{"formula": "nonpolar o-phase (Pbcn) HfO2 (111) film with 5 layers of metal ions and vacuum on both sides", "case": "indices for (a, b, c) = (4.9, 5.7, 5.2) Å, 2 H2O(ads) per 48 Å² on each side", "xc": "one-shot HSE06 on r²SCAN+rVV10 orbitals and geometries", "remark": "not checked against measurements; sensitive to the arrangement of H; the k-mesh can miss a band edge", "E_vac − E_CBM(bulk) averaged over both faces [eV]": 1.90}